Calculated properties

| Formula | System | Theory | Remark | Result |
|---|---|---|---|---|
| bilayer of GaSe-type Ga2SSe (Se-Ga-Ga-S from the bottom) on ZrS2 in AbC CaaC stacking | stacking notation starts at the bottom, capitals mark anions, common in-plane lattice imposed on the layers | HSE06-D3(BJ) on r2SCAN+rVV10 geometries | not checked against measurements; sensitive to the layer spacing, which this method didn't relax | energy relative to AbC AbbA stacking 110.91 meV per unit cell |
| bilayer of GaSe-type GaInS2 (S-Ga-In-S from the bottom) on HfSe2 in AbC CaaC stacking | stacking notation starts at the bottom, capitals mark anions, common in-plane lattice imposed on the layers | HSE06-D3(BJ) on r2SCAN+rVV10 geometries | not checked against measurements; sensitive to the layer spacing, which this method didn't relax | energy relative to AbC AbbA stacking 121.46 meV per unit cell |
| bilayer of GaSe-type GaInS2 (S-Ga-In-S from the bottom) on SnS2 midway between AbC AbbA and AbC BccB stacking | stacking notation starts at the bottom, capitals mark anions, common in-plane lattice imposed on the layers | optB86b-vdW | not checked against measurements | energy relative to AbC AbbA stacking 19.09 meV per unit cell; d_int (distance between the layers' facing atomic planes) 3.138 Å; electrostatic potential of the top vacuum region relative to the bottom one -317.8 mV |